| compound | symmetry | functional | electron effective mass m* [m_e] |
|---|---|---|---|
| rhombohedral Bi<sub>2</sub>Ag<sub>3</sub>K<sub>3</sub> | R-3m, #166 | r²SCAN+rVV10 | 0.26 |